Calculated properties

* gaseous Sn(nBu)Cl2, name: butyldichlorotin: ωB97X-D3(BJ) Sn-C distance (center to ligand) 2.173 Å, Sn-Cl distance (center to ligand) 2.341 Å, smallest C-Sn-Cl angle 107 degrees, largest C-Sn-Cl angle 108 degrees, Cl-Sn-Cl angle 104 degrees
* gaseous SnEt3⁺, singlet, cation of: triethyltin: ωB97X-D3(BJ) Sn-C distance (center to ligand) 2.114 Å, C-Sn-C angle 120 degrees
* gaseous SnMe3Ph, name: trimethyl(phenyl)tin: ωB97X-D3(BJ) Sn-C distance (center to ligand) 2.133 Å, smallest C-Sn-C angle 108 degrees, largest C-Sn-C angle 111 degrees
* gaseous SnMe2F⁻, singlet, anion of: fluorodimethyltin: ωB97X-D3(BJ) Sn-C distance (center to ligand) 2.219 Å, Sn-F distance 2.042 Å, C-Sn-C angle 92 degrees, C-Sn-F angle 93 degrees